{"compound": "2H-MoS2", "space_group": "P63/mmc", "system": "O substituting for S adjacent to W substituting for Mo (O_S–W_Mo), 2H polytype, at the measured lattice, charge 0, Cs symmetry, local vibrational mode: the 3rd highest of 3", "method": "r2SCAN", "remark": "may lie within the host's longitudinal optical band", "mode frequency (harmonic) [cm-1]": 483}
{"compound": "pristine TiN(100)", "system": "F atom (bonded to Hf, and to Ti of the surface; one of 4 alike) of intact adsorbed HfF4, surface coverage 0.86 nm⁻²", "method": "PBEsol ΔSCF on r²SCAN+rVV10 geometries", "remark": "its lab check passed, but had no case like this", "fluorine 1s electron binding energy below the Fermi level after calibration against a single experimental peak [eV]": 685.75}